{"formula": "a free-standing (001) film of 6 cation layers cut from monoclinic (P21/c) ZrO2", "case": "with 2 × (O replaced by NH) on each face per 27 Å² cell", "xc": "r²SCAN+rVV10", "remark": "not checked against measurements", "surface stress f along the 5.13 Å cell axis (f > 0 for tension) [N/m]": -1.35, "surface stress component perpendicular to the 5.13 Å axis (positive in tension) [N/m]": 1.94, "magnitude of the surface shear stress along the 5.13 Å cell edge [N/m]": 3.44}